Ti5B2C3 (Cmmm) was studied in r²SCAN, where its bulk modulus equals 230 GPa.

Within r²SCAN, the (10-11) face of Mo2GeC (P6_3/mmc) is found to have a surface energy per unit area of 1.47 J/m2.

CdZn3Ga4Sb4Te4 (Cm) was studied in r²SCAN+rVV10, where its E_form equals -0.34 eV atom⁻¹.

The (2-1-14) surface of Na3Ti14N18 (P-31m) was studied in r²SCAN, where its surface energy per unit area equals 1.20 J/m2.

Within r²SCAN, Y5Ta2O12 (C2/m) is found to have a bulk modulus of 165 GPa.

Within HSE06, LiMg2Zn3Be3ScSe10 (Pm) is found to have a computed E_g^dir of 2.53 eV.

The (110) face of PtIn (C2/m) was studied in r²SCAN, where its work function φ equals 4.35 eV.

H in an interstitial position in ZnAu2SiTe4 (I-4) was studied in the study of a defect (r²SCAN, against HSE06's band edges), where its defect formation energy for a midgap Fermi level, minimized over the allowed atomic chemical potentials equals 1.51 eV.

A neutral Ga vacancy in Li5GaGe2O8 (P2_1) (Ga-rich growth conditions) was studied in r²SCAN, where its E_form equals 9.72 eV.

Within HSE06, Cs2TeS2 (Cmc2_1) is found to have a computed E_g^dir of 2.10 eV and a computed fundamental gap including spin–orbit effects of 2.06 eV.

CaHfW2N6 (C2/c) was studied in HSE06, where its magnetic moment equals 0.00 μB per atom.

Within a learned potential, on slabs that it relaxed and DFT didn't, polar corundum FeGaO3 is found to have an area-weighted surface energy of the Wulff shape (MLIP-relaxed slabs, no DFT relaxation) of 1.68 J/m2, an area fraction of the dominant facet family in the Wulff shape (MLIP-relaxed slabs, no DFT relaxation) of 33 %, a flatness of the Wulff construction from slabs optimized with a machine-learned interatomic potential and not with DFT of 1.14, an equilibrium crystal shape (ECS) elongation from MLFF-relaxed slabs without DFT relaxation of 1 and a sphericity Ψ of the Wulff construction from slabs optimized with a machine-learned interatomic potential and not with DFT of 0.96.